Simulation summary

Within r2SCAN meta-GGA, TiTaW6 (space group Amm2, #38) is found to have a DOS near EF (about ±0.2 eV) of 0.621 states/eV per atom.

Within HSEsol, Ni6Zn2C (space group Fm-3m, #225) is found to have an average volume per atom of 10.2 Å^3/atom.

Within DFT-LDA, VAu (space group P4/mmm, #123) is found to have a theoretical band gap Eg of 0.00 eV.

Ti3ZnIn2 (space group P4/mmm, #123) was studied in DFT (PBEsol), where its DOS near EF (about ±0.4 eV) equals 0.939 states/eV per atom and its max. Γ phonon freq. (computed cell) equals 269.1 1/cm.

Within DFT (PBEsol), SrVF6 (space group R-3m, #166) (+2% (11-20) biaxial strain, out-of-plane dimension fixed) is found to have a softest optical mode frequency at q = 0 (negative if unstable) of 40.68 1/cm.

Within DFT-LDA, Ti5Sn (space group Cmmm, #65) is found to have a DOS near EF (about ±0.2 eV) of 1.241 states/eV per atom.

Within MACE-MPA-0 (machine-learned potential), PtAl6 (space group C2/m, #12) is found to have an average volume per atom of 15.8 Å^3/atom.

Ga2STe2 (space group Imm2, #44) (at 4 GPa) was studied in DFT (PBEsol) (remark: without LO-TO splitting), where its highest Γ-point phonon frequency equals 374 1/cm.